Cr2Os3Ir3 in Pm, no. 6, 193Ir Mössbauer spectroscopy
functional: r²SCAN
mean isomer shift δ with respect to metallic iridium: 0.87 mm/s

Ir2GaAl3 in Pmc21, 193Ir Mössbauer spectrum
functional: r²SCAN
mean isomer shift δ with respect to metallic iridium: 0.22 mm/s

Sc5Ir4Au in P4/mmm, 193Ir Mössbauer spectrum
functional: r²SCAN
mean isomer shift δ with respect to metallic iridium: 1.23 mm/s

MgRuIr6 in P4/mmm, no. 123, 193Ir Mössbauer spectroscopy
functional: r²SCAN
mean isomer shift δ with respect to metallic iridium: 0.38 mm/s